| Compound | Symmetry | System | Functional | Remark | Result | measured |
|---|---|---|---|---|---|---|
| InGaSnO5 | P2/m | - | PET-MAD-S 1.6 (machine-learned potential) | - | volume 13 Å³ per atom | - |
| AgNbO3 | Cmcm | -1% uniaxial strain along [001] | DFT (PBEsol) | - | energy relative to the unstrained cell 1.253 meV/atom; uniaxial stress, positive in tension -3.023 GPa | - |
| VTa2C3 | No. 71 | -1.2% biaxial strain in the (100) plane | rVV10 | - | density of states within about 0.2 eV of the Fermi level 0.428 states/eV per atom | - |
| SiO2 (silicon(IV) oxide) | No. 180 | - | PBE+D3(BJ) | doubtful | hole mass (harmonic mean over directions) 2.814 m_e | - |
| ZrTiC2 | P2/m | - | optB86b-vdW | - | density of states within about 0.2 eV of the Fermi level 0.274 states/eV per atom; mean Fermi velocity 4.642 10⁵ m/s | - |
| VLiCs2S4 | No. 70 | -1.2% uniaxial strain along [010] | DFT (LDA) | - | hole mass (harmonic mean over directions) 1.798 m_e; energy relative to the unstrained cell 0.218 meV/atom; uniaxial stress, positive in tension -0.212 GPa | - |
| Zn2Ti Laves phase | - | -3% biaxial strain in the (0001) plane | BLYP | - | energy relative to the unstrained cell 20.30 meV/atom; mean in-plane stress, positive in tension -7.430 GPa | - |
| ordered Mg0.5Zn0.5O | No. 166 | -2.25% uniaxial strain along [0001] | PBE+U+D3(BJ)-ATM | without LO-TO splitting | top optical phonon 546 cm⁻¹ | - |
| BiRuHf | No. 189 | at 2 GPa | DFT (PBEsol) | - | density of states within about 0.2 eV of the Fermi level 0.608 states/eV per atom | - |
| WNbTe4 | - | sheet | DFT (r2SCAN) | - | density of states within about 0.2 eV of the Fermi level 0.599 states/eV per atom; mean in-plane Young's modulus of the sheet 70.63 N/m | - |
| MgTiO3 (magnesium titanium trioxide) | No. 99 | - | r²SCAN+D3(BJ) | - | lattice constant a 3.685 Å; lattice constant c 4.494 Å; density 3.271 g/cm³; mean distance to the nearest neighbour 1.875 Å | MgTiO3 (hexagonal, R-3): density 3.91 g/cm³ |
| Ag2In2SeTe3 | C2 | -2.4% biaxial strain in the (001) plane | B3LYP | - | calculated band gap 1.3 eV | - |